DFT results

PBEsol + non-self-consistent spin-orbit coupling on rescaled r2SCAN geometries predicts that a free-standing 1.02 nm diameter [001] nanowire of MoSi2 (space group I4/mmm) (48 atoms per repeat, as Mo16Si32, 300 K, current along the wire) (remark: not checked against measurements; the k-mesh may miscount a channel) has a Sharvin conductance of 5.05 G₀, a ballistic conductance per unit cross-sectional area of 0.479 ×10¹⁵ S/m², a conductance per unit cross section relative to bulk in the ballistic limit of 3.42 and a σ/σ_bulk (same constant τ) of 2.10.
RPBE on rescaled r2SCAN geometries predicts that an isolated [2-1-10] nanowire with a diameter of 0.58 nm, made of hexagonal Pd2Si (dipalladium silicide) (space group P-62m) (12 atoms per unit cell, composition Pd8Si4, T = 300 K, transport along the wire axis) (remark: not checked against measurements; partly reconstructed from the ideal cut) has a ballistic electrical conductance for a chemical potential shift of -0.2 eV of 1.13 G₀, a ballistic electrical conductance for a chemical potential shift of -0.1 eV of 1.57 G₀, a ballistic electrical conductance for a chemical potential shift of +0.1 eV of 1.39 G₀ and a ballistic electrical conductance for a chemical potential shift of +0.2 eV of 1.11 G₀.